First-principles data

We ran B2GP-PLYP-D3(BJ)//ωB97X-D3(BJ) on the gas-phase dissociative ionization e⁻ + Zr(NH2)(NMe2)2 → Zr(NMe2)2⁺ + NH2 + 2 e⁻ (remark: not checked against measurements) and found that its thermodynamic threshold energy at 0 K is 9.83 eV. We ran ωB97M-V//ωB97X-D3(BJ) on the gas-phase dissociative electron attachment e⁻ + InMe2(NHMe) → InMe2⁻ + NHMe (remark: not checked against measurements) and found that its thermodynamic threshold energy at 0 K is 1.72 eV. When the gas-phase ion-pair dissociation e⁻ + BCl2I → BClI⁺ + Cl⁻ + e⁻ is calculated with r²SCAN-D4//ωB97X-D3(BJ) (remark: not checked against measurements), the thermodynamic threshold energy at 0 K is 8.45 eV. We ran r²SCAN-D4//ωB97X-D3(BJ) on the gas-phase dissociative electron attachment e⁻ + Htfac → CH3C(O)CHCCF3⁻ + OH (parent molecule: trifluoroacetylacetone (enol)) (remark: not checked against measurements) and found that its thermodynamic threshold energy at 0 K is 2.58 eV.